{"compound": "AgAuCuSn", "space_group": "F-43m", "method": "LDA", "volume [Å³ per atom]": 16.7}
{"compound": "CoCs2F6Fe", "space_group": "P-3m1", "method": "PBE+U", "largest on-site spin moment [μ_B]": 3.800}
{"compound": "AlGaInN3", "space_group": "P3m1", "method": "PET-OMat-S (machine-learned potential)", "enthalpy of formation [eV per atom]": -0.25}
{"compound": "BGaNP", "space_group": "P3m1", "method": "rev-vdW-DF2", "density of electronic states g(E) within roughly 0.2 eV on either side of the Fermi level [states/eV per atom]": 0.166, "⟨vF⟩ [10⁵ m/s]": 11.56}
{"compound": "SrHfTe6", "system": "sheet, +2% biaxial strain in its plane", "method": "MACE-MPA-0 (machine-learned potential)", "strain-induced change in total energy [meV atom⁻¹]": 8.050, "mean normal membrane stress (tension positive) [N/m]": 2.579}
{"compound": "CdO4SnZn2", "space_group": "Pm", "method": "SevenNet-0 (machine-learned potential)", "volume [Å³ per atom]": 14.3}
{"compound": "Mo2SSe3", "space_group": "P3m1", "method": "LDA (VWN)", "calculated band gap [eV]": 0.61}
{"compound": "PtCuOSe", "space_group": "R3m", "method": "AM05", "density of electronic states g(E) within roughly 0.2 eV on either side of the Fermi level [states/eV per atom]": 0.620}